* manganese nitride (Mn₂N) (space group Pnnm), +2% (001) biaxial strain: hybrid DFT (HSE06) calculated energy gap 0.00 eV
* n = 3 Ruddlesden-Popper Ba₄Pb₃O₁₀: SOGGA11 (remark: doubtful: it includes the strain energy of another functional's geometry) ΔH_f -1.45 eV atom⁻¹
* MoGa12 (space group Im-3): DFT (PBEsol) bulk elastic modulus 84 GPa
* Co2O (space group P-31m): MS0 net spin moment 1.47 μ_B/atom